DFT results

Pb4S2SeTe (Pmmm) was studied in WC (remark: doubtful: it includes the strain energy of another functional's geometry), where its ΔE_mix vs. Pmmm Pb4S3Se and Pmmm Pb4Te3Se equals 42.22 meV per atom.